Simulation summary

Calculations on AlH3 (R-3c) with optB88-vdW//rev-vdW-DF2 (remark: not checked against measurements) yield a ΔG_f(200 °C) from Al(s) and H2(g, 1 bar), harmonic approximation of 0.147 eV per atom, a ΔG_f(300 °C) from Al(s) and H2(g, 1 bar), harmonic approximation of 0.200 eV per atom and a ΔG_f(400 °C) from Al(s) and H2(g, 1 bar), harmonic approximation of 0.253 eV per atom.
Calculations on Rh2Al5 (P63/mmc) with RPBE//rev-vdW-DF2 (remark: not checked against measurements) yield a harmonic formation free energy at 200 °C of -0.712 eV per atom, a harmonic formation free energy at 300 °C of -0.709 eV per atom and a harmonic formation free energy at 400 °C of -0.706 eV per atom.